r2SCAN+D3(BJ) gives MoReS4 in P21/m a shortest distance from S to its first shell of neighbours of 2.333 Å and a longest distance from S to its first shell of neighbours of 2.507 Å.
r2SCAN meta-GGA predicts that Ge4Sn4S2Te5Se in P2/m has a shortest distance from S to its first shell of neighbours of 2.784 Å and a longest distance from S to its first shell of neighbours of 2.820 Å.
HSE06+D3 predicts that elemental sulfur in C2/c has a shortest distance from S to its first shell of neighbours of 1.970 Å and a longest distance from S to its first shell of neighbours of 2.142 Å.
HSE06+D3 predicts that C20H8S2 in P21/c has a shortest distance from S to its first shell of neighbours of 1.758 Å and a longest distance from S to its first shell of neighbours of 1.758 Å.
r2SCAN meta-GGA predicts that Ba6Se4S in C2/m has a shortest distance from S to its first shell of neighbours of 3.220 Å and a longest distance from S to its first shell of neighbours of 3.255 Å.
HSE06+D3 predicts that ZrSn2S2Se4 in Cm has a shortest distance from S to its first shell of neighbours of 2.539 Å and a longest distance from S to its first shell of neighbours of 2.667 Å.
r2SCAN meta-GGA gives TiSn3S4Te4 in C2 a shortest distance from S to its first shell of neighbours of 2.411 Å and a longest distance from S to its first shell of neighbours of 2.660 Å.
r2SCAN meta-GGA predicts that Zn2SSe in Cm has a shortest distance from S to its first shell of neighbours of 2.332 Å and a longest distance from S to its first shell of neighbours of 2.363 Å.
r2SCAN+D3(BJ) gives C10H4Br2N4S4 in P21/c a shortest distance from S to its first shell of neighbours of 1.558 Å and a longest distance from S to its first shell of neighbours of 1.729 Å.